compound  symmetry  system  method  density of electronic states g(E) within roughly 0.4 eV on either side of the Fermi level [states/eV per atom]
trigonal Hf4Se5Te5Zr  P3m1, #156  neutral Se-site vacancy (site 3 of 5), 45-atom cell  HSE06+D3(BJ)  0.235